Ba2CuNiGe6 in Amm2 by r2SCAN → density of states N(E) averaged over approximately E_F ± 0.2 eV 0.328 states/eV per atom